DFT results

When ZrSn2Se6 (space group P-31m) is calculated with HSE06+D3, the computed band gap is 0.93 eV.
When GaPbIO6 (space group P312) is calculated with GGA-PBEsol, the computed band gap is 1.60 eV.